{"compound": "scandium trialuminide", "space_group": "#221", "system": "random distribution of Rh on the Al sublattice, defect-to-lattice-site ratio 12.0:100, corresponding to 16% of the aluminum positions", "method": "DFT-PBEsol", "ρ_calc [g/cc]": 4.09, "(V − V_perfect)/V_perfect at equal number of lattice sites (uncertainty ≥ 0.5 pp) [%]": -2.8}
{"compound": "monoclinic (P21/c) Hf0.5Zr0.5O2 with C on 1.56% of the anion sites and compensating vacancies on 1.56% of the O sites", "system": "stress-free, one quasi-random Hf16Zr16CO62 cell", "method": "r2SCAN+rVV10", "mass density ρ [g/cc]": 7.924, "effective polar phonon wavenumber [cm⁻¹]": 350}
{"compound": "solid Y(C14H26NO2)3 (C14H26NO2 has SMILES COCCN=C(C=C([O-])C(C)(C)C)C(C)(C)C)", "system": "molecular crystal, space group P21/c, 4 formula units per primitive cell, hypothetical packing copied from the Er analogue", "method": "rev-vdW-DF2", "ρ_calc [g/cc]": 1.169, "unique-axis cell parameter [angstrom]": 26.930}
{"compound": "Ta", "space_group": "Im-3m", "system": "randomly placed interstitial F atoms, 6.0 per 100 lattice sites", "method": "DFT-PBEsol", "ρ_calc [g/cc]": 16.7, "(V − V_perfect)/V_perfect at equal number of lattice sites (uncertainty ≥ 0.5 pp) [%]": 3.4}